[G₀W₀@r2SCAN + r2SCAN relaxation energies] zinc-blende silicon carbide, substitutional Re impurity at the C site (remark: spin-orbit coupling matters here, and is left out; less sure for a partly filled d or f shell; an unsure finite-size correction; not converged with the cell's size; not checked against measurements): triple donor level (3+/2+) above E_v = 0.31 eV
[dielectric-dependent range-separated hybrid r2SCAN] Rh_Mo in free-standing monolayer 2H-MoSe2 (remark: the defect holds the carrier little better than the perfect sheet does; such values missed their lab check): double acceptor level (-/2-) above E_v = 2.55 eV, double acceptor level (-/2-) below E_c = -0.12 eV, ε(-1/-2) − E_vac = -3.43 eV
[hybrid DFT (HSE06)] α-quartz silica in P3_221, pair made of a substitutional F impurity at the O site and a substitutional C impurity at the Si site, lowest-energy structure taken separately for each charge (remark: its two charges lie on unlike sites or axes; not checked against measurements): donor level (+/0) above E_v = 5.00 eV, pressure derivative of the (+1/0) level position above the valence-band maximum = 112 meV/GPa, pressure dependence of the (+1/0) level depth below E_C, d(E_C − E_T)/dP = -7 meV/GPa
[DFT (r2SCAN)] wurtzite zinc oxide in P6_3mc, Zn vacancy, net magnetization 3 μB (q = +1), 2 μB (q = 0) (remark: one charge would lose its carrier to a band; depends on the cell's size; this method missed its lab check): donor level (+/0) above E_v = -0.18 eV, donor level (+/0) below E_c = 1.44 eV